Task: estimate the DFT-PBEsol result for Li₂SrGa₂ (space group I4/mmm, #139) (remark: without LO-TO splitting).
Answer: top optical phonon 353 cm-1

Task: estimate the rev-vdW-DF2 result for BiSb3Se2Te4 (space group Cm).
Answer: volume 32 Å³/atom

Q: What does PBE+D3(BJ) give for W₃MoSe₄Te₄ (space group Pmm2, #25) (-2% uniaxial strain along [001])?
A: The volume is 22 Å³/atom.

Task: estimate the DFT-HSE06 result for CdZn₂S₂Se (space group I4̄m2, #119).
Answer: calculated smallest direct gap 2.495 eV

Q: What does HSE06@PBE give for Sn₂F₃I (space group Cmcm, #63) (+0.5% uniaxial strain along [100])?
A: The calculated band gap is 3.0 eV.

Task: estimate the DFT-PBEsol result for HfWSiGeO₈ (space group Imm2, #44).
Answer: calculated band gap 0.0 eV

Task: estimate the DFT-r2SCAN result for Ti₃Mo₃C₂O₄ (space group P3̄m1, #164) (remark: doubtful: the average over energy may be far from the value at the Fermi level itself, and can even change the other way).
Answer: density of states within about 0.4 eV of the Fermi level 0.436 states/eV per atom

Task: estimate the PET-OMAD-S+D3(BJ) (machine-learned potential) result for GaAl₂AsSb₂ (space group Imm2, #44).
Answer: energy of formation -0.1 eV/atom

Task: estimate the DFT-PBEsol result for PbCdS₂O₆ (space group Pm, #6).
Answer: hole mass (harmonic mean over directions) 1.596 m_e

Task: estimate the DFT-r2SCAN result for Sc2RuFeO6 (space group R3) (remark: doubtful: the cells may be in different spin or electronic states, so their differences needn't come from the stated change).
Answer: net moment 0.4 μB/atom

Q: What does PET-OMat-S (machine-learned potential) give for Ta₂WOs (space group Fm3̄m, #225)?
A: The volume is 17 Å³/atom.

Task: estimate the HSE06@PBE result for CsTlF₃ (space group Fm3̄m, #225) (+1% biaxial strain in the (001) plane).
Answer: calculated band gap 2.8 eV